monoclinic Tl₂Sr₃Br₈ [#12]
functional: r2SCAN+rVV10
Bader volume averaged over Tl sites: 34.1 Å^3
Bader volume averaged over Sr sites: 19.5 Å^3
Bader volume averaged over Br sites: 44.1 Å^3

monoclinic BaPtAuSb₂ [#11]
functional: r2SCAN+rVV10
Bader volume averaged over Ba sites: 25.9 Å^3
Bader volume averaged over Pt sites: 24.3 Å^3
Bader volume averaged over Au sites: 26.6 Å^3
Bader volume averaged over Sb sites: 24.7 Å^3

orthorhombic Ni₅Pt₂Si₃ [#36]
functional: r2SCAN meta-GGA
Bader volume averaged over Ni sites: 11.3 Å^3
Bader volume averaged over Pt sites: 17.8 Å^3
Bader volume averaged over Si sites: 9.6 Å^3

monoclinic La₂YHfP₄ [#10]
functional: r2SCAN meta-GGA
Bader volume averaged over La sites: 21.7 Å^3
Bader volume averaged over Y sites: 14.9 Å^3
Bader volume averaged over Hf sites: 14.5 Å^3
Bader volume averaged over P sites: 29.0 Å^3

monoclinic BaMg₃Ge₂ [#12]
functional: r2SCAN meta-GGA
Bader volume averaged over Ba sites: 28.6 Å^3
Bader volume averaged over Mg sites: 8.7 Å^3
Bader volume averaged over Ge sites: 46.4 Å^3

cubic CaCu₄Zn [#216]
functional: r2SCAN meta-GGA
Bader volume averaged over Ca sites: 12.1 Å^3
Bader volume averaged over Cu sites: 14.7 Å^3
Bader volume averaged over Zn sites: 16.7 Å^3

cubic Ba₂PuTiO₆ [#225]
functional: r2SCAN+U
Bader volume averaged over Ba sites: 22.6 Å^3
Bader volume averaged over Pu sites: 15.2 Å^3
Bader volume averaged over Ti sites: 6.8 Å^3
Bader volume averaged over O sites: 13.5 Å^3

tetragonal Pt₂SbS₄ [#88]
functional: r2SCAN meta-GGA
Bader volume averaged over Pt sites: 18.8 Å^3
Bader volume averaged over Sb sites: 19.0 Å^3
Bader volume averaged over S sites: 19.5 Å^3